Calculated properties

r²SCAN molecular dynamics gives one impact of a neutral 25 eV Ar atom on CH3-terminated Si(111) (incident along the normal, on a line that passes 1.03 Å from H 2.3 Å above the top and 1.30 Å from H 2.3 Å above the top, slab at 0 K, depths below the host's highest atom, negative above it) (remark: one trajectory, not a mean) a projectile d_NN (t = 1.2 fs) of 2.96 angstrom, a projectile d_NN (t = 7.1 fs) of 2.37 angstrom, a projectile d_NN (t = 13.1 fs) of 1.90 angstrom, a projectile d_NN (t = 19.4 fs) of 1.70 angstrom, a projectile d_NN (t = 26.2 fs) of 1.67 angstrom and a projectile d_NN (t = 33.6 fs) of 2.05 angstrom.